Calculated properties

* splitting of CCCHCHCCC* into co-products CCHCHCC* and C2* on the (0001) face of ruthenium: harmonic transition-state theory on RPBE//rev-vdW-DF2 (remark: the barrier may be too low, as DFT didn't follow the whole path) log10 of the forward rate coefficient in s⁻¹ at 200 °C 2.4, log10 of the forward rate coefficient in s⁻¹ at 300 °C 4.3, log10 of the forward rate coefficient in s⁻¹ at 400 °C 5.6, base-10 logarithm of the per-site reverse rate constant in s⁻¹ at 300 °C and unit coverages 3.4
* elementary step SiH$_{2}$I* + * → SiH$_{2}$* + I* on Mo(321): harmonic transition-state theory on optB88-vdW//rev-vdW-DF2 (remark: the same calculation in rev-vdW-DF2 missed its lab check on barriers; the saddle is mainly another motion than the bond's breaking) log10 of the forward rate coefficient in s⁻¹ at 200 °C 11.2, log10 of the forward rate coefficient in s⁻¹ at 300 °C 11.4, log10 of the forward rate coefficient in s⁻¹ at 400 °C 11.6, base-10 logarithm of the per-site reverse rate constant in s⁻¹ at 300 °C and unit coverages -6.1